Calculated properties

* vdW bilayer of In2S3 with α-In2Se3-type layers stacked AcBbA BcCaB and their four-coordinate sides in contact, under a vertical pressure of 8 GPa, sites lettered from the bottom, anions in capitals: HSE06-D3(BJ) on r2SCAN+rVV10 geometries (remark: not checked against measurements; a layer's own planes slip at some shifts, so it may keep its form only by symmetry) electrostatic potential jump from the vacuum below to the vacuum above 70.4 mV
* a bilayer of ZrSSe (Se-Zr-S from the bottom) on GaSe in AbbA CbA stacking, sites lettered from the bottom, anions in capitals, strained to a common lattice: HSE06-D3(BJ) on r2SCAN+rVV10 geometries (remark: not checked against measurements) electrostatic potential jump from the vacuum below to the vacuum above 9.9 mV
* ZrSSe (Se-Zr-S from the top) on SnS2 in the AbC CbA stacking, sites lettered from the bottom, anions in capitals, strained to a common lattice: optB86b-vdW (remark: not checked against measurements) electrostatic potential jump from the vacuum below to the vacuum above -103.5 mV
* antiparallel bilayer of GaSe-type AlS on HfS2 in AbC CbbC stacking, sites lettered from the bottom, anions in capitals, strained to a common lattice: HSE06-D3(BJ) on r2SCAN+rVV10 geometries (remark: not checked against measurements) electrostatic potential jump from the vacuum below to the vacuum above 79.6 mV
* a bilayer of PtSSe (S-Pt-Se from the bottom) on PtS2 in AbC AbC stacking, sites lettered from the bottom, anions in capitals, strained to a common lattice: HSE06-D3(BJ) on r2SCAN+rVV10 geometries (remark: not checked against measurements) electrostatic potential jump from the vacuum below to the vacuum above 743.0 mV
* 5-layer stack of H-MoTe2 in AbA BcB AbA BcB CaC stacking, sites lettered from the bottom, anions in capitals: HSE06-D3(BJ) on r2SCAN+rVV10 geometries (remark: not checked against measurements) electrostatic potential jump from the vacuum below to the vacuum above -105.8 mV, P_2D (out of plane, positive upward) -0.937 pC/m
* bilayer of GaSe-type GaInSe2 (Se-Ga-In-Se from the bottom) on ZrSe2 midway between AbC AbbA and AbC BccB stacking, sites lettered from the bottom, anions in capitals, strained to a common lattice: rev-vdW-DF2 (remark: not checked against measurements) electrostatic potential jump from the vacuum below to the vacuum above -193.5 mV
* parallel MgBr2/HfSe2 bilayer (MgBr2 on top) halfway between AbC AbC and AbC BcA stacking, sites lettered from the bottom, anions in capitals, strained to a common lattice: HSE06-D3(BJ) on r2SCAN+rVV10 geometries (remark: not checked against measurements) electrostatic potential jump from the vacuum below to the vacuum above 71.6 mV
* a bilayer of PtSSe (Se-Pt-S from the bottom) on SnS2 in AbC CbA stacking, sites lettered from the bottom, anions in capitals, strained to a common lattice: rev-vdW-DF2 (remark: not checked against measurements) electrostatic potential jump from the vacuum below to the vacuum above -733.3 mV
* AbA BcB-stacked Janus bilayer MoSSe (S-Mo-Se/Se-Mo-S), under a vertical pressure of 4 GPa, sites lettered from the bottom, anions in capitals: HSE06-D3(BJ) on r2SCAN+rVV10 geometries (remark: not checked against measurements) electrostatic potential jump from the vacuum below to the vacuum above -76.4 mV
* a bilayer of GaSe-type In2SeTe (Te-In-In-Se from the bottom) on GaSe-type In2SeTe (Se-In-In-Te from the bottom) in AbbA BccB stacking, sites lettered from the bottom, anions in capitals: optB86b-vdW (remark: not checked against measurements) electrostatic potential jump from the vacuum below to the vacuum above -37.6 mV, rigid-layer shear (C) mode frequency 12.4 cm⁻¹, layer-breathing mode (LBM) frequency for rigid layers 21.3 cm⁻¹, V_top − V_bottom (mean electrostatic potential at each layer's atoms) -37.5 mV
* parallel bilayer of CdI2-type ZnCl2 on GaS in AbbA CaB stacking, sites lettered from the bottom, anions in capitals, strained to a common lattice: HSE06-D3(BJ) on r2SCAN+rVV10 geometries (remark: not checked against measurements) electrostatic potential jump from the vacuum below to the vacuum above 73.0 mV
* a bilayer of ZrSSe (S-Zr-Se from the bottom) on ZrSe2 in AbC AbC stacking, sites lettered from the bottom, anions in capitals, strained to a common lattice: optB86b-vdW (remark: not checked against measurements) electrostatic potential jump from the vacuum below to the vacuum above -22.2 mV, rigid-layer shear (C) mode frequency 18.0 cm⁻¹, layer-breathing mode (LBM) frequency for rigid layers 35.3 cm⁻¹
* HfSSe (Se-Hf-S from the bottom) on HfSe2 bilayer with the top layer displaced halfway from the AbC AcB toward the AbC BaC stacking, sites lettered from the bottom, anions in capitals, strained to a common lattice: rev-vdW-DF2 (remark: not checked against measurements) electrostatic potential jump from the vacuum below to the vacuum above 37.0 mV
* bilayer PbCl2 of CdI2 type with parallel layers in AbC/AbC stacking, sites lettered from the bottom, anions in capitals: rev-vdW-DF2 in Quantum ESPRESSO on VASP's geometries (remark: not checked against measurements) electrostatic potential jump from the vacuum below to the vacuum above 0.0 mV
* an antiparallel bilayer of CdI2-type CaBr2 in AbC AcB stacking, sites lettered from the bottom, anions in capitals: HSE06-D3(BJ) on r2SCAN+rVV10 geometries (remark: not checked against measurements) electrostatic potential jump from the vacuum below to the vacuum above -37.5 mV